Simulation summary

*IrO<sub>3</sub> → *IrO<sub>2</sub> + *O over Ir(100) by r2SCAN+rVV10//rev-vdW-DF2 (remark: the same calculation in rev-vdW-DF2 missed its lab check; no saddle, as the path falls straight to the products) => activation energy along the proposed path, from the adsorbed reactant 0.03 eV
the reaction Ru(cymene)(chd)* → Ru(cyclo[CH2CHCHCHCHCH])(cymene)* + H* on Ru(10-15) precovered with 11.8 H per nm², 1.69 nm² cell, chd: 1,3-cyclohexadiene, cymene: p-cymene by r2SCAN+rVV10//rev-vdW-DF2 (remark: the same calculation in rev-vdW-DF2 missed its lab check on clean surfaces' barriers; an adsorbate's ring lies on the surface, and has nearly left its metal; an adsorbed state may be short-lived; it may split as it lands; no saddle, as the path falls straight to the products) => activation energy along the proposed path, from the adsorbed reactant 0.09 eV
reaction AlH(EtCp)* → AlH* + (EtCp)* on Al-terminated NiAl(100) by rev-vdW-DF2 (remark: this method missed its lab check; an adsorbate's ring lies on the surface, and has nearly left its metal; the barrier may be far too high, as the path may not begin at the reactant's lowest pose; no saddle, as the path falls straight to the products) => activation energy along the proposed path, from the adsorbed reactant 0.59 eV
the reaction Hf(HN(CH3)2)(N(CH3)2)2Cp(NH)* → Hf(N(CH3)2)2Cp(NH)* + HN(CH3)2* on Hf/N-terminated HfN(100) by RPBE//rev-vdW-DF2 (remark: the barrier may be far too high, as the path may not begin at the reactant's lowest pose; no saddle, as the path falls straight to the products) => activation energy along the proposed path, from the adsorbed reactant 0.84 eV